Simulation summary

Q: What does r2SCAN+U give for Li$_2$CeCoF$_8$ (lithium cerium cobalt fluoride) in Cmmm, #65?
A: The ΔH$_f$ is -3.24 eV/atom.

Q: What does r²SCAN give for MoFe$_3$ intermetallic in P4/mmm, #123?
A: The ΔH$_f$ is 0.10 eV/atom.

Task: estimate the r2SCAN+U result for CuInGaO$_4$ (copper indium gallium oxide) in R3m, #160.
Answer: ΔH$_f$ -1.64 eV/atom

Task: estimate the r2SCAN+rVV10 result for WMo$_3$Te$_2$Se$_6$ in P$\bar{6}$m2, #187.
Answer: ΔH$_f$ -0.56 eV/atom

Q: What does r2SCAN+U give for CrSO4 in Cmcm?
A: The ΔH$_f$ is -1.70 eV/atom.

Q: What does r²SCAN give for Na$_8$Si$_7$O$_{18}$ in R$\bar{3}$m, #166?
A: The ΔH$_f$ is -2.67 eV/atom.

Task: estimate the r2SCAN+rVV10 result for BaSnF4 in P4/nmm.
Answer: ΔH$_f$ -3.39 eV/atom

Task: estimate the r2SCAN+rVV10 result for Sr$_3$Rh$_4$Bi$_4$ intermetallic in I$\bar{4}$3m, #217.
Answer: ΔH$_f$ -0.50 eV/atom

Task: estimate the r2SCAN+rVV10 result for C7H5NSSe in P21/c.
Answer: ΔH$_f$ 0.04 eV/atom

Task: estimate the r²SCAN result for Sc$_4$AuGa$_3$ intermetallic in P4/mmm, #123.
Answer: ΔH$_f$ -0.69 eV/atom

Task: estimate the r2SCAN+U result for La$_5$NiFe$_4$O$_{15}$ (lanthanum nickel iron oxide) in C2/m, #12.
Answer: ΔH$_f$ -2.76 eV/atom

Task: estimate the r²SCAN result for La3Pt2Cu2Si4 in Immm.
Answer: ΔH$_f$ -0.87 eV/atom